Simulation summary

Q: What does r2SCAN shifted to the HSE06 gap+SOC give for Bi1 O6 Ta1 Zr1 (P$\bar{3}$1c)?
A: The direct optical absorption onset E$_{onset}$ at 1 μm⁻¹ is 3.34 eV, the calculated absorption onset energy minus bandgap is 0.40 eV, the direct optical absorption onset E$_{onset}$ at 10 μm⁻¹ is 4.08 eV, the absorption coefficient at 589 nm from direct transitions is 0.00 per μm and the ideal solar cell efficiency for a 0.5 μm thick absorber with direct absorption only is 1.8 %.

Task: estimate the r2SCAN shifted to the HSE06 gap result for As2 O8 Sr1 Zr1 (P$\bar{3}$m1).
Answer: direct optical absorption onset E$_{onset}$ at 1 μm⁻¹ 6.17 eV, calculated absorption onset energy minus bandgap 0.82 eV, direct optical absorption onset E$_{onset}$ at 10 μm⁻¹ 6.60 eV, absorption coefficient at 589 nm from direct transitions 0.00 per μm and ideal solar cell efficiency for a 0.5 μm thick absorber with direct absorption only 0.0 %